Computed values

Crystal & Symmetry & Case & Theory & Remark & Result \\
\hline
an adatom of Ga on free-standing monolayer GaSe & - & - & r2SCAN+rVV10 & such values missed their lab check & (0/1+) charge transition level above the VBM 1.89 eV; (0/1+) charge transition level below the CBM 0.70 eV; absolute (+1/0) transition level (vacuum level = 0) -4.19 eV; (1−/0) charge transition level above the VBM 2.05 eV; (1−/0) charge transition level below the CBM 0.54 eV; absolute (0/-1) transition level (vacuum level = 0) -4.03 eV \\
V4Zn5 & I4/mmm & - & rev-vdW-DF2 & not checked against measurements & Δ_fH at T = 298 K within the harmonic approximation -0.049 eV atom⁻¹ \\
gas-phase dissociation Si(NH2)(NMe2)2 → Si(NH2)(NMe2) + NMe2 & - & - & PBE0-D3(BJ)//ωB97X-D3(BJ) & not checked against measurements & ΔE_diss(0 K) 1.89 eV \\
initially bare Cu(111), after adsorbing 4.6 H per nm² & - & 0.66 nm² cell & r2SCAN+rVV10 & - & mean Bader charge (added H bonded to 3 Cu, in an hcp hollow) -0.29 e; mean H-Cu bond length (added H bonded to 3 Cu, in an hcp hollow) 1.724 Å \\